DFT results

## diamond cubic Si (Fd-3m), B on Si's site next to interstitial Cr, charge +1, spin 2, about Cs symmetry, nucleus: Cr with 1 B at 2.23 Å and 9 Si at 2.47 to 2.82 Å, part of the defect and with the most spin
r²SCAN on HSE06 geometries results
remark: transition-metal guests' couplings missed their lab check; the orbital term is left out, and may be large; in a test radical the isotropic part was over 25% off the all-electron value
isotropic component of the chromium-53 hyperfine tensor: 8.41 MHz
anisotropic hyperfine constant b of ⁵³Cr (A∥ = a + 2b): 1.79 MHz

## cleavage of chlorine from surface-bound SiClI3, with SiI3 and Cl both staying adsorbed, on tetragonal WSi2(112) terminated by silicon
optB88-vdW//rev-vdW-DF2 results
remark: the same calculation in rev-vdW-DF2 missed its lab check
transition-state energy referenced to the vapor-phase reactant: -0.94 eV

## aqueous conversion of [SnCl(H2O)3]⁺ (seesaw, singlet) to [SnCl(H2O)4]⁺ (square pyramidal, singlet), mass-balanced with liquid-phase water
ωB97M-V/SMD//B3LYP-D4 with 12 explicit outer waters and a learned potential's vibrations results
remark: not checked against measurements; unsure by about 10 kJ/mol
standard-state Gibbs free energy change (25 °C): 20.0 kJ/mol

## InPt2Ca2 (C2/c, monoclinic), relaxed using the r2SCAN functional, b the shortest axis and a the longest
HSE06 + Boltzmann transport with a constant mean free path results
remark: the same calculation in r2SCAN missed its lab check; the mean Hall coefficient's sign depends on the scattering that is assumed
directional mean of the ordinary Hall coefficient for ωcτ ≪ 1 at 295 K (RH < 0 for electrons): 4.05 ×10⁻¹⁰ m³/C

## rock-salt magnesium oxide, Mn at an interstitial site
DD-RSH-CAM results
remark: a lower state may be missing; this method missed its lab check on levels
ZPL position for hole capture by a center of charge +1: 5.57 eV
lattice relaxation energy for hole capture by the +1 charge state: 1.28 eV
⟨ħω⟩ (h⁺ capture, initial q = +1): 71 meV
lower limit of the Huang-Rhys parameter for hole capture at q = +1: 17.9
classical barrier ΔEb for non-radiative hole capture in the +1 charge state: 3.60 eV
peak emission energy Eem for hole capture at charge +1 (if radiative): 4.29 eV

## Co(iPr-dad)2 adsorbed on Si-terminated CoSi2(111) precovered with 4.0 I per nm², 1.49 nm² cell, iPr-dad: 1,4-diisopropyl-1,4-diazabutadiene
rev-vdW-DF2 results
net Bader charge of the adsorbate: 0.35 e
work function change upon adsorption, ΔΦ: -1.00 eV
highest unscaled harmonic adsorbate frequency ω_max: 3108 cm^-1

## the gas-phase reaction CF3CHO → CF3CO + H
a collision-limit estimate on PBE0-D3(BJ) with Lindemann falloff results
remark: not checked against measurements
log₁₀ kub (s⁻¹), upper bound at T = 300 °C and p(N2) = 100 Pa: -17.1

## reactant complex (RC) for PtCl2(CO)2 + CH3CH(CH3)OH → Pt(CH3CH(CH3)O)Cl(CO)2 + HCl (protolysis, gas phase), multiplicity: singlet
ωB97X-D3(BJ) results
scissile Pt–Cl bond distance: 2.30 Å
Pt-Cl Mayer bond order (bond broken by the reaction): 0.78
scissile H–O bond distance: 0.97 Å
H-O Mayer bond order (bond broken by the reaction): 0.95
r(Pt–O) for the bond made in the reaction: 3.21 Å
MBO(Pt–O) for the bond formed during the reaction: 0.06

## loss of O⁻ from PO2 on gas-phase electron attachment to leave neutral PO
ωB97M-V//ωB97X-D3(BJ) results
remark: not checked against measurements
thermodynamic threshold (T = 0 K): 3.64 eV

## AlIn3As4 (P-43m, cubic), Ru on the Al site, ordered alloy, chemical potentials referenced to the elemental phases
HSE06 hybrid DFT results
remark: a hybrid suits this metal reservoir poorly; not checked against measurements
formation energy for EF in the middle of the band gap: 2.29 eV
most stable charge state with the Fermi level at midgap: 1 e
defect formation energy ΔHD,q (q = +1, EF = EV): 1.77 eV
defect formation energy ΔHD,q (q = 0, EF = EV): 2.51 eV

## elementary step CH2CHC(O)CHCCC* + O* → CH2CC(O)CHCCC* + OH* on Ir(211)
RPBE//rev-vdW-DF2 results
remark: the barrier may be far too high, as the path may not begin at the reactant's lowest pose
barrier height from the separately adsorbed reactants: 2.07 eV

## reaction VBr4(g) + e⁻ → VBr3⁺(g) + Br⁻(g) + e⁻
r²SCAN-D4//ωB97X-D3(BJ) results
remark: not checked against measurements
thermodynamic threshold (T = 0 K): 8.06 eV

## gas-phase reaction e + IO → O⁺ + I + 2e
B2GP-PLYP-D3(BJ)//ωB97X-D3(BJ) results
remark: not checked against measurements
thermodynamic threshold (T = 0 K): 15.68 eV

## the second intermediate in the aqueous cleavage of the Si-O bond of Si(C3H7)(OH)2-OSiH3 (a cluster model of a low-k film or a silane's monolayer) by HF with H3O⁺, 3 further explicit waters, etchant at 1 mol/L, its parts already together, associative path; at this point: adduct
ωB97M-V/SMD//B3LYP-D4 results
Wiberg bond order (WBO) of the silicon–oxygen bond to the leaving group: 0.28
net atomic charge of the silicon centre from intrinsic atomic orbitals: 1.82 e
net atomic charge of the leaving O from IAO population analysis: -0.83 e
new-bond Si–F Wiberg index: 0.54

## an extra Cd atom in hydrogenated amorphous silicon nitride (SiN:H) with 20% H, mean over cells' lowest sites
PBEsol on r²SCAN geometries results
remark: not checked against measurements; the glass is a bond-switching model
transition level (0/2+) above Ev: 1.27 eV

## single Mo adatom on a 1-ML pseudomorphic Nb overlayer on W(110)
transition-state theory on PBEsol with r²SCAN+rVV10's prefactor results
remark: not checked against measurements; the added element's arrangement is assumed
site-to-site jump frequency per path along the easiest direction at 25 °C: 970000 s⁻¹
site-to-site jump frequency per path along the easiest direction at 100 °C: 1.8e+07 s⁻¹
site-to-site jump frequency per path along the easiest direction at 250 °C: 4.9e+08 s⁻¹
site-to-site jump frequency per path along the easiest direction at 400 °C: 3.1e+09 s⁻¹

## single Co impurity in hydrogenated a-SiC with 42% H, charge state q = -1, electron chemical potential at midgap, average over the cells' most stable sites
r2SCAN meta-GGA results
remark: not checked against measurements; the glass is a bond-switching model; the glass settled further in some cells
solution energy relative to bulk Co: 1.68 eV
solution energy relative to a free cobalt atom: -2.94 eV

## gas-phase protolysis Ir(acac)(CO)2 + HI → IrI(CO)2 + Hacac, Hacac: acetylacetone (enol), acac: acetylacetonate
ωB97X-D3(BJ) results
newly formed Ir–I bond distance in product 1: 2.52 Å
Mayer bond order of the first product's new iridium–iodine bond: 1.04
q_Hirshfeld(Ir) in product 1: 0.05 e
new H–O bond length in the second product: 1.01 Å
BO_Mayer(H–O) of the new bond in product 2: 0.86

## HI adsorbed on bare RuAl(110), coverage 1.00 per nm², intact
RPBE results
remark: the same calculation in r2SCAN+rVV10 missed its lab check; at best metastable, as a reacted form is lower in r2SCAN+rVV10
adsorption energy, negative when adsorption is favourable: -0.25 eV

## second intermediate in the aqueous cleavage of the Si-O bond of Si(OH)2-O in the ring Si(OH)2O(SiH2O)4 (a cluster model of SiO2) by H3PO4, 3 further explicit waters, etchant at 1 mol/L, associative path; at this point: adduct
B3LYP-D4/C-PCM results
distance between the central Si and the leaving O: 2.004 Å

## Si-rich a-SiN:H with 13 at.% H (Si52N56H16 model), reaction Si-Si + H2O → Si-OH + H-Si of one molecule with one Si-Si bond, at one 2.58 Å bond picked as typical, with the attacked Si bonded to 3 N and 1 Si, and the leaving Si to 3 N and 1 Si at angles of 100°, 117° and 123° to the bond, before the molecule comes
r²SCAN+rVV10 results
remark: the glass is a bond-switching model
net Bader charge of the silicon atom under attack: 2.33 e
q_Bader(leaving Si): 2.22 e

## hcp Re (P63/mmc)
GGA-PBEsol results
remark: the lattice has imaginary phonons at 295 K in one or more functionals
lattice parameter along the a axis: 2.751 Å
lattice constant c: 4.442 Å
experimental value: a = 2.76, c = 4.46 Å (hcp, 298 K)

## B-La co-doped wurtzite AlN with 4.17% B and 4.17% La on the cation sites, fully relaxed, single Al44B2La2N48 SQS
r2SCAN meta-GGA results
remark: the same calculation in r2SCAN+rVV10 missed its lab check
piezoelectric coupling coefficient kt^2: 6.3 %

## In-Ga-Zn oxide (amorphous, 5:1:6 metal atomic ratio), O atom (bonded to 2 In and 2 Zn; 2.68 Å from the defect) at interstitial H (charge -1; as H on metal; nearest metals In at 2.1 Å, In at 2.2 Å, In at 2.2 Å, In at 2.9 Å and Zn at 2.9 Å)
r2SCAN meta-GGA results
remark: not checked against measurements; a learned potential made the glass; usually not the lowest form at this charge; without the cell's charged background, about 0.2 eV higher per unit of positive charge; with the core hole its sign may differ
O 1s XPS binding energy shift (initial-state approximation) referenced to the mean of all O sites in the defect-free film: -0.23 eV
O 1s binding energy shift in the initial-state approximation, relative to the same atom without the defect: -0.07 eV

## rhombohedral molybdenum disulfide, Co on the Mo site
DD-RSH-CAM results
remark: this method missed its lab check
highest stable charge q: 0.00 e
minimum stable charge q_min: -2 e

## a-InGaZnO4 at a low density of 4.75 g/cm³, Ga atom (neighbours O at 1.85, 1.88 and 1.90 Å; H at 1.53 Å; nearest metal Ga at 2.97 Å; 1.53 Å from the defect) at interstitial H (charge -1; as H on metal; nearest metals Ga at 1.5 Å, In at 3.0 Å, Ga at 3.2 Å, Ga at 3.4 Å and Ga at 3.5 Å)
r2SCAN meta-GGA results
remark: such values missed their lab check; a learned potential made the glass; usually not the lowest form at this charge
⁷¹Ga quadrupolar coupling constant C_Q: -31.5 MHz
electric field gradient asymmetry parameter: 0.28

## bare Mo(110), surface Mo atom (bonded to 10 Mo, and to Br of the adsorbate; level with the adsorbate-free surface's top heavy atom; one of 6 alike) beside reacted Br2 (split into 2 × Br (on Mo)), coverage 0.89 per nm²
RPBE ΔSCF on r²SCAN+rVV10 geometries results
remark: other products may be lower
Mo 3d5/2 binding energy (referenced to the Fermi level, calibrated to one measured line): 227.70 eV
ΔBE(Mo 3d5/2) vs. the substrate peak: -0.19 eV

## In-Ga-Zn oxide (amorphous, 1:2:1 metal atomic ratio), O atom (bonded to 2 Ga and 1 Zn; 3.64 Å from the defect) at interstitial H (charge +1; as a hydroxyl; nearest metals Ga at 2.4 Å, Ga at 2.4 Å, Zn at 2.4 Å, Ga at 2.7 Å and Zn at 2.8 Å)
HSE06 on r²SCAN geometries results
remark: such values missed their lab check; a learned potential made the glass
¹⁷O quadrupolar coupling constant C_Q: 6.24 MHz

## hydroxylated (010) face of beta-Ga2O3 bearing 5.8 terminal and 5.8 bridging OH groups per square nanometer, O atom (in GaHO; bonded to H and Ga) of the adsorbed product of the step (O)2GaEt* + H2O → (O)2Ga(OH)* + C2H6 (earlier: GaEt3 binds at O-H and loses Et as C2H6, then the grafted group loses Et as C2H6 to another O-H), at a coverage of 0.73/nm²
PBEsol ΔSCF on r²SCAN+rVV10 geometries results
remark: not checked against measurements; the product may have lower forms
O 1s BE shift from O with 2 bonded H neighbors in H2O vapor: -3.76 eV

## amorphous SiO2 capped with amorphous HfO2, Si atom (bonded to 4 O at 1.63 to 1.65 Å; 0.2 Å into the amorphous HfO2 from the interface) in a stack
HSE06 hybrid DFT results
remark: one small model of the interface
q_IAO(Si) in the ground state: 1.75 e

## cyclo[C(CH2CH3)CH2CH2CH2CH] adsorbed on Al/Ni-terminated NiAl(110)
rev-vdW-DF2 results
remark: this method missed its lab check on binding energies
harmonic ΔG_ads at 200 °C, 10 Pa: 0.55 eV
harmonic ΔG_ads at 300 °C, 10 Pa: 0.81 eV
harmonic ΔG_ads at 400 °C, 10 Pa: 1.06 eV

## hydroxylated wurtzite ZnO(0001) (5.6 bridging OH/nm²), Cl atom (in Cl3Hf; bonded to Hf) of the adsorbed product of the step O-H* + HfCl4 → O-HfCl3* + HCl, at a coverage of 0.92/nm²
HSE06 ΔSCF on r²SCAN+rVV10 geometries results
remark: its lab check passed, but had no case like this; the slab has an unscreened polarization field; the slab's own field lowers the top's lines by roughly 0.2 eV against the substrate's; the product may have lower forms
Cl 2p3/2 XPS binding energy referred to the vacuum level of the surface before adsorption and calibrated to a single measured peak: 201.82 eV